DFT results

Crystal, Symmetry, Theory, Remark, Formation energy [eV per atom], experiment
GaInN₂, "P4̄m2, No. 115", PET-MAD-S 1.6 (machine-learned potential), -, -0.34, -
BaAlGeH, P3m1, DFT (PBEsol), -, -0.57, -
SbGaNAs, "Pmm2, No. 25", MACE-MPA-0 (machine-learned potential), doubtful: it relaxed to a cell whose proportions differ from the given one's by over 8%, 0.19, -
Heusler SnNi₂Li, -, DFT (PBEsol), -, -0.28, -
Mo₂Ta, "I4/mmm, No. 139", DFT (PBEsol), -, -0.17, -
NaAs₃, "R3̄m, No. 166", PET-OMat-S (machine-learned potential), -, 0.29, -
V₃S₂, "R32, No. 155", PET-OMat-S (machine-learned potential), -, -0.47, -
InScN2, R3m, PET-OMAD-S (machine-learned potential), -, -0.87, -
Bi₂YO₄I, "P4/mmm, No. 123", DFT (PBE), -, -1.97, -
L21 AlPd₂Ti, -, PET-OMAD-S (machine-learned potential), -, -0.77, -
defect chalcopyrite cadmium indium telluride, -, DFT (LDA), -, -0.31, -
rock-salt magnesium selenide, -, DFT (PBE), -, -1.24, "formation enthalpy -272 kJ/mol (NaCl type (B1), 298 K)"
wurtzite ZnTe, P63mc, PET-OMAD-S (machine-learned potential), -, -0.40, ZnTe (F-43m): formation enthalpy -30 kcal/mol (298 K)
K₃CsCl₄, "Pm3̄m, No. 221", PET-OMAD-S (machine-learned potential), -, -1.96, -
RhAl₅Sc₂, "I4/mmm, No. 139", PET-OMAD-S (machine-learned potential), -, -0.56, -
GaTiY, "P4/nmm, No. 129", DFT (r2SCAN), -, -0.49, -
ZnMg₃O₄, "Pm3̄m, No. 221", DFT (PBE), doubtful: it includes the strain energy of another functional's geometry, -2.22, -
Zr₂CN, "P6̄m2, No. 187", DFT (LDA), -, -1.57, -
K8Se3S, Pm-3m, DFT (PBEsol), -, -1.08, -
CuGaSe2, R-3m, DFT (PBEsol), -, -0.19, CuGaSe2 (I-42d): formation enthalpy -316.6 kJ/mol
SnGeSi₄, "I4̄m2, No. 119", DFT (PBEsol), -, 0.08, -
ZnBeS₂, "P3m1, No. 156", WC, -, -0.93, -
Zn₂BeSe₃, "I4̄m2, No. 119", DFT (LDA), -, -0.70, -
Pd₂CaP₂, "I4/mmm, No. 139", DFT (PBEsol), -, -0.92, -